Computed values

1. a-InGaZnO₄ (6.9 OH/nm²), surface Zn atom (bonded to 4 O, and to F of the adsorbate; 1.3 Å below the adsorbate-free surface's top heavy atom) beside reacted F2 (split into F (on Ga and Zn) and F (on Ga)), surface concentration Γ = 0.86 nm⁻²: PBEsol ΔSCF on r2SCAN+rVV10 geometries (remark: its lab check passed, but had no case like this; one small patch, and a learned potential made the glass; the surface is metastable, as it has a lower form; other products may be lower) ΔBE(Zn 2p3/2) vs. the substrate peak 0.30 eV